[PET-OMat-S (machine-learned potential)] ordered LiSbSe0.5S1.5 in Pm, monoclinic (remark: doubtful: the cell and its end members may not have kept one structure): mixing energy relative to LiSbS2 and LiSbSe2 in the P21/m structure = 6.382 meV per atom